Q: What does HSE06 on r²SCAN geometries give for InGaZnO4 (R3m) with Nb on 25% of the In sites (3.1×10²¹ cm⁻³) (crystal with Ga and Zn in separate layers, periodic array of neutral dopants, at the undoped r2SCAN lattice, site symmetry 3m, no spin-orbit coupling) (remark: not checked against measurements; another form is close in energy, and other methods may prefer it; unreliable, as the coarse k-mesh may polarize the carriers falsely; its carriers are neither clearly free nor bound)?
A: The exchange splitting of the valence band maximum (minority minus majority spin) is 0.008 eV.